| Formula | Space group | Case | Functional | Result |
|---|---|---|---|---|
| Pt3Hg | Pm-3m | (111) surface, 4.6 Å film | PBEsol | surface energy 1.36 J/m2 |
| ordered Cd0.5Hg0.5S0.5Te0.5 | P3m1 | - | Stillinger-Weber (force field) | volume 29.1 Å³/atom |